Task: estimate the r2SCAN result for ZrO₂ with niobium on 12.5% of its cation sites and charge-compensating vacancies on 3.12% of its cation sites, in the polar orthorhombic Pca2_1 phase (unstressed, one Zr₂₇Nb₄O₆₄ SQS, +P to −P along the lowest unconstrained path located, 32 f.u. switched) (remark: not checked against measurements).
Answer: polarization reversal barrier 26.4 meV per formula unit